Computed values

According to DFT (PBEsol), Al3 Ga2 In1 N5 P1 (space group #8) has a mixing enthalpy with respect to P1 InGa2Al3P6 and P1 InGa2Al3N6 of 197.6 meV per atom.